Simulation summary

| Crystal | Space group | Theory | Remark | Magnetic moment [Bohr magnetons per atom] |
|---|---|---|---|---|
| SrGa2O4 | P21/c, no. 14 | HSE06 | - | 0.00 |
| Ba6Bi5AuCl30 | P-1 | HSEsol | - | 0.00 |
| Ag32O16N15HS8 | P1 | r2SCANh | - | 0.00 |
| Hf3Si2C | Cmmm | r2SCAN | - | 0.00 |
| TiSi2O6 | Pbca, no. 61 | r2SCAN | - | 0.00 |
| CdZnBe2O4 | Pc | r2SCAN | - | 0.00 |
| chalcopyrite CdSnP2 | I-42d, no. 122 | r2SCAN | - | 0.00 |
| La5Ni2Pd2In | P2/m, no. 10 | r2SCAN | - | 0.00 |
| CsGaBr3 | Fm-3m | HSE06+D3 | - | 0.00 |
| RbLiMn2As2 | P4/nmm | r2SCAN | - | 0.00 |
| Tl2S3 | R-3m, no. 166 | r2SCAN+rVV10 | - | 0.00 |
| BaCuH | P63/mmc, no. 194 | r2SCAN | - | 0.00 |
| Co3NiAlSi3 | R3, no. 146 | r2SCAN | - | 0.00 |
| As2Te3 | C2, no. 5 | r2SCAN+rVV10 | - | 0.00 |
| CsHf20HTe8 | Pm, no. 6 | r2SCAN+rVV10 | - | 0.00 |
| AlZrTe2 | P-3m1, no. 164 | r2SCAN | - | 0.00 |
| Ca3Lu4O9 | C2/m | r2SCAN | - | 0.00 |
| Sr20Ag33 | Immm, no. 71 | r2SCAN+rVV10 | - | 0.00 |
| Co4Ge3As | R3, no. 146 | r2SCAN | the magnetic order is undecided | 0.08 |
| Tl2Ge5S6 | P21, no. 4 | vdW-DF3-opt2 | - | 0.00 |
| LiNi16Si24Te8 | R-3m, no. 166 | r2SCAN | - | 0.00 |
| Co5ZnGeSi | Pmmn, no. 59 | r2SCAN | - | 0.74 |
| Sr3BSbN2 | Pnma | r2SCAN+rVV10 | - | 0.00 |
| SiTeS | P21/c | HSE06+D3 | - | 0.00 |
| BaLa2AlO4N | I4/mcm, no. 140 | r2SCAN | - | 0.00 |
| willemite (Zn2SiO4) | - | r2SCAN+rVV10 | - | 0.00 |
| Hf4Te3 | I4/mmm | r2SCAN+rVV10 | - | 0.00 |
| Mo2TcGe3Si3 | Cmme | r2SCAN | - | 0.00 |
| YScC | F-43m, no. 216 | r2SCAN | - | 0.16 |
| CaTi3Sb4 | Fmmm, no. 69 | r2SCAN+rVV10 | - | 0.00 |
| Mn4GaSe8 | F-43m, no. 216 | r2SCAN | - | 1.15 |
| ScNiAs | Pnma | r2SCAN | - | 0.00 |